When ordered Ge₀.₅Si₀.₅O₂ [P4̄2₁m] is calculated with HSE06, the calculated direct band gap is 4.877 eV. We ran PBE on Co substituting for Ni in hexagonal NiSe [P63/mmc] (1 in 16) (remark: doubtful: it includes the strain energy of another functional's geometry) and found that its substitution energy is 0.33 eV. When a Te dopant on a P site in Zn₂PBr [P3m1] (1 in 9) is calculated with r2SCAN, the unit-cell parameter a is 4.036 angstrom, the length of lattice vector c is 6.960 angstrom, the mean distance between the dopant and its 4 nearest neighbours is 2.623 angstrom and the ΔV/V (per-atom volumes) is 2.392 %. We ran r2SCAN+D3(BJ) on the (100) surface of ordered Hf₀.₅Zr₀.₅O₂ [Pmmn] (7.2 Å film) and found that its surface energy is 1.46 J/m².